Simulation summary

strontium dialuminate (C2/c) / G0W0@r2SCAN / computed E$_{g}$,dir − E$_{g}$ (G0W0, no excitonic effects): 0.00 eV
V$_{6}$Mo$_{5}$Al (Immm) / r²SCAN / calculated density: 7.87 g/cc / E$_{hull}$ (compound itself excluded from the hull): 14 meV/atom / cohesive energy of the solid: 5.15 eV atom⁻¹ / D(E$_{F}$): 0.69 per eV per atom
ScGaO$_{3}$ (P6$_{3}$cm) / r²SCAN / G-modulus: 92 GPa / elastic modulus (E): 239 GPa
ThCr2Si2-type SrCo$_{2}$Si$_{2}$ / GGA-PBEsol / bulk modulus B$_{0}$: 90 GPa